Computed values

At the GGA-PBEsol level, the (101) surface of V2Pt (I4/mmm) (12.9 Å film) shows a work function of 4.5 eV.